Simulation summary

Cu5Sb (space group C2/m) by DFT-PBEsol -> mean distance from the Sb site to its 12 nearest neighbours 2.671 Å